Si(111), with one H on each top Si atom, etch step (*Si)GeF3 + HCl(g) → *SiH + GeClF3(g) (HCl breaking the last Ge-Si back bond), 1.15 nm² cell | r²SCAN+rVV10 (remark: its k-points omit Γ, so the gap may be too wide) | lowest unoccupied energy level of the slab relative to vacuum after the reaction step and removal of any gaseous product: -3.62 eV